First-principles data

An ordered monolayer of the thiol C8H18S (R-SH → RS* + ½ H2, R = octyl) on bare Ir(111) was studied in rev-vdW-DF2 (remark: not checked against measurements; a thicker slab probably binds a little more strongly; a small difference, which magnifies errors), where its reaction energy per additional molecule as coverage goes from 3.93 to 4.49 nm⁻² (negative if favourable) equals -2.0 eV and its reaction energy per additional molecule as coverage goes from 4.49 to 5.24 nm⁻² (negative if favourable) equals -1.3 eV. Within r²SCAN+rVV10, an inhibitor layer of chlorotrimethylsilane (bound by SiMe3Cl → SiC3H8Cl* + ½ H2) on bare Ru(0001) (1.57 nm² cell) (remark: this method missed its lab check on layers' densities and losses) is found to have a coverage-dependent reaction energy per added molecule (0 to 0.6 molecules per nm²) of -0.90 eV. Within optB88-vdW//r²SCAN+rVV10, an inhibitor layer of pinacolborane (bound by HBpin → BC6H12O2* + ½ H2) on clean W(110) surface (1.48 nm² cell) (remark: r2SCAN+rVV10 missed its lab check on layers' densities and losses; its electronic state is in doubt; this form may be reached only by further steps) is found to have a coverage-dependent reaction energy per added molecule (2.7 to 3.4 molecules per nm²) of 3.08 eV. Within r²SCAN+rVV10, an inhibitor layer of benzenethiol (bound by PhSH → C6H5* + S* + ½ H2) on clean Mo(110) surface (1.54 nm² cell) (remark: this method missed its lab check on layers' densities and losses; the first product reacted further; this form may be reached only by further steps) is found to have a coverage-dependent reaction energy per added molecule (0 to 0.7 molecules per nm²) of -5.83 eV, a coverage-dependent reaction energy per added molecule (0.7 to 1.3 molecules per nm²) of -5.90 eV, a coverage-dependent reaction energy per added molecule (1.3 to 2 molecules per nm²) of -4.64 eV and a coverage-dependent reaction energy per added molecule (2 to 2.6 molecules per nm²) of -3.21 eV.